Calculated properties

La<sub>3</sub>BeScS<sub>7</sub> [P6<sub>3</sub>] / DFT (r2SCAN) / V<sub>zz</sub>(La) 10.5 ×10²¹ V/m² / EFG asymmetry parameter η at the La site 0.49 / magnitude of the La quadrupole coupling constant 52.3 MHz / maximum lanthanum nuclear quadrupole resonance (NQR) frequency 10.9 MHz / V<sub>zz</sub>(Be) 0.052 ×10²¹ V/m² / EFG asymmetry parameter η at the Be site 0.00
CaLu<sub>2</sub> [Fd-3m] / DFT (r2SCAN) / V<sub>zz</sub>(Ca) 0.00 ×10²¹ V/m² / V<sub>zz</sub>(Lu) -6.16 ×10²¹ V/m² / EFG asymmetry parameter η at the Lu site 0.00 / magnitude of the Lu quadrupole coupling constant 520 MHz / maximum lutetium nuclear quadrupole resonance (NQR) frequency 111 MHz
HfRhPdPt [Pmmm] / DFT (r2SCAN) / V<sub>zz</sub>(Pd) -5.27 ×10²¹ V/m² / EFG asymmetry parameter η at the Pd site 0.10 / magnitude of the Pd quadrupole coupling constant 84.1 MHz / maximum palladium nuclear quadrupole resonance (NQR) frequency 25.2 MHz
RaSn(BO<sub>3</sub>)<sub>2</sub> [R-3] / DFT (r2SCAN) / V<sub>zz</sub>(Ra) -16.3 ×10²¹ V/m² / EFG asymmetry parameter η at the Ra site 0.00 / V<sub>zz</sub>(Sn) 1.51 ×10²¹ V/m² / EFG asymmetry parameter η at the Sn site 0.00 / V<sub>zz</sub>(B) 2.74 ×10²¹ V/m² / EFG asymmetry parameter η at the B site 0.00
Ti<sub>2</sub>Ni<sub>9</sub>Rh [P4/mmm] / DFT (r2SCAN) / V<sub>zz</sub>(Ti) -0.04 ×10²¹ V/m² / EFG asymmetry parameter η at the Ti site 0.00 / magnitude of the Ti quadrupole coupling constant 0.257 MHz / maximum titanium nuclear quadrupole resonance (NQR) frequency 0.055 MHz / V<sub>zz</sub>(Rh) -1.20 ×10²¹ V/m² / EFG asymmetry parameter η at the Rh site 0.00
YCo<sub>2</sub>Ga<sub>2</sub>B [P4/mmm] / DFT (r2SCAN) / V<sub>zz</sub>(Y) -3.70 ×10²¹ V/m² / EFG asymmetry parameter η at the Y site 0.00 / V<sub>zz</sub>(Co) 2.23 ×10²¹ V/m² / EFG asymmetry parameter η at the Co site 0.86 / magnitude of the Co quadrupole coupling constant 22.6 MHz / maximum cobalt nuclear quadrupole resonance (NQR) frequency 4.46 MHz
YMgRhIn<sub>3</sub> [Pmma] / DFT (r2SCAN) / V<sub>zz</sub>(Rh) -2.38 ×10²¹ V/m² / EFG asymmetry parameter η at the Rh site 0.24
Mg<sub>2</sub>Ag<sub>5</sub>In [Pbam] / DFT (r2SCAN) / V<sub>zz</sub>(Mg) -0.19 ×10²¹ V/m² / EFG asymmetry parameter η at the Mg site 0.19 / magnitude of the Mg quadrupole coupling constant 0.896 MHz / maximum magnesium nuclear quadrupole resonance (NQR) frequency 0.267 MHz / V<sub>zz</sub>(In) 2.86 ×10²¹ V/m² / EFG asymmetry parameter η at the In site 0.08